DFT results

[r²SCAN] Hf2CrIn (P4/mmm), +2.4% uniaxial strain along [100] (remark: doubtful: differences from other cells or methods may come from unequal k-meshes, smearings or other settings; without LO-TO splitting): maximum zone-center phonon frequency (no LO-TO splitting) = 216 1/cm
[vdW-DF-cx] In5PAsSb3 (R3m) (remark: doubtful: it includes the strain energy of another functional's geometry): formation energy per atom = -0.07 eV per atom
[rVV10] GaPV₂O₈ (C2/m): magnetic moment per atom = 0.17 Bohr magnetons per atom
[r2SCAN-L] Al₃N₂As (P3m1): computed electronic band gap = 0.00 eV
[PET-OMAD-S (machine-learned potential)] Ca₂Rh₂Hg (Immm), fixed Ca₂Rh₂Zn cell (remark: without LO-TO splitting): maximum zone-center phonon frequency (no LO-TO splitting) = 257 1/cm
[PBEsol] Nb₁₀CrRe (I4/mmm): volume per atom = 16.7 Å^3/atom
[r²SCAN] RbAuS (Cmcm), on the lattice of KAuS (remark: without LO-TO splitting): maximum zone-center phonon frequency (no LO-TO splitting) = 337 1/cm
[HSE12s] ZnN6 (P21/c), +1.5% biaxial strain in the (100) plane: computed min. direct gap = 5.493 eV
[OFR2] delafossite silver aluminate (R-3m), +1.6% isotropic strain within the (0001) plane: E_strained − E_unstrained = 5.991 meV/atom, average in-plane stress (σxx + σyy)/2 (tensile > 0) = 5.502 GPa
[r2SCAN+D4] CaAsPN₄ (Cc) (remark: doubtful: it includes the strain energy of another functional's geometry): energy relative to the composition-weighted average of CaP₂N₄ and CaAs₂N₄ in their Cc forms = 11.54 meV/atom
[HSE06] SrRu₂Ge₂ (I4/mmm): volume per atom = 19.2 Å^3/atom
[LDA] Al₆P₃As₂Sb (P3m1), fixed Ga₆P₃As₂Sb cell: computed electronic band gap = 0.28 eV
[r²SCAN] SnGeAs₂ (I-42d) (remark: doubtful: it relaxed to a cell whose proportions differ from the given one's by over 8%): electronic density of states near the Fermi level (within about 0.2 eV) = 0.256 states/eV per atom, C11 = 89.93 GPa, C12 = 50.48 GPa, C13 = 35.10 GPa, C33 = 30.13 GPa, C44 = 18.09 GPa
[r²SCAN] Cd5HgS4Te2 (P1) (remark: doubtful): direction-averaged hole mass mh (harmonic mean) = 0.238 m0
[AM05] Cu₂CdGeTe₄ (I-42m), uniaxial strain ∥ [001]: -1.6%: E_strained − E_unstrained = 0.855 meV/atom, uniaxial stress (tension positive) = -0.573 GPa
[HSE06] barium orthosilicate (I4/mmm): computed electronic band gap = 4.49 eV